DFT results

Crystal	Symmetry	Case	Functional	Minimum optical phonon frequency ω_min at the Γ point (imaginary modes negative) [1/cm]
CdZn3Te4	P3m1	+2.4% biaxial strain in the (0001) plane, other dimensions held	PBEsol	24.93